Crystal  Symmetry  Method  Remark  Result
2D heterostructure MgBr2/ZrSe2  -  r2SCAN+rVV10 with HSE06 band edges  this method failed a lab check: barrier for holes  band offset VBM(ZrSe2) − VBM(MgBr2) 2.04 eV
Cr2AlC(0001)/RbTmO2(10-14) interface, fit 2  -  r2SCAN+rVV10  this method failed a lab check: work of separation  ideal work of separation 1.06 J m⁻²
Pa-3 PdSb2(110) on F-43m ZnS(110)  -  r2SCAN+rVV10  this method failed a lab check: work of separation  ideal work of separation 0.892 J m⁻²
orthorhombic Ca2Ni6P5  No. 59  r2SCAN  -  mean atomic volume 15.5 A^3/atom
BaAl2O4(0001)/BaCO3(100) interface  -  r2SCAN+rVV10  -  ideal work of separation 1.13 J m⁻²; shortest interatomic distance across the interface 2.57 angstrom; interfacial dipole -0.664 eV
Ta(110)/Sb2Se3(100) interface  -  r2SCAN+rVV10  -  shortest interatomic distance across the interface 2.50 angstrom; interfacial dipole 0.154 eV
CrB(010)/AuSn4(010) interface  -  r2SCAN+rVV10  -  ideal work of separation 3.10 J m⁻²; shortest interatomic distance across the interface 2.60 angstrom; ΔΦ (CrB relative to AuSn4) -0.131 eV
Pnma SrCaSi(001) on R-3c Al2O3(11-23), fit 4  -  r2SCAN+rVV10 with HSE06 band edges  -  band offset VBM(SrCaSi) − VBM(Al2O3) 4.75 eV; band offset CBM(SrCaSi) − CBM(Al2O3) -2.61 eV
GdSi on Ge(110)  -  r2SCAN  -  specific interfacial energy -0.342 J m⁻²
PtSTe on Mo0.25W0.75Se2  -  r2SCAN+rVV10  -  adhesion energy 16.0 meV/Å²; interlayer separation 3.69 angstrom; interfacial dipole -0.0655 eV
CuAlTe2(001) deposited on hexagonal MoTe2(0001)  -  r2SCAN+rVV10 with HSE06 band edges  -  band offset VBM(CuAlTe2) − VBM(MoTe2) -0.713 eV; band offset CBM(CuAlTe2) − CBM(MoTe2) 0.190 eV
P42/m La2Pd2O5(110) on P3221 SiO2(10-10)  -  r2SCAN+rVV10 with HSE06 band edges  -  band offset VBM(La2Pd2O5) − VBM(SiO2) 3.20 eV; band offset CBM(La2Pd2O5) − CBM(SiO2) -1.80 eV